First-principles data

crystal; system; theory; remark; quadrupole coupling C_Q of ⁷¹Ga [MHz]
amorphous InGaZnO4 (cooled at 270 K/ps); "Ga atom (bonded to 4 O; 2.54 Å from the defect) at interstitial H (charge -1; as H on metal; nearest metals Zn at 1.7 Å, In at 1.8 Å, Ga at 2.5 Å, Zn at 3.3 Å and Zn at 3.3 Å)"; LAK on r²SCAN geometries; "such values missed their lab check; a learned potential made the glass; usually not the lowest form at this charge"; -16.6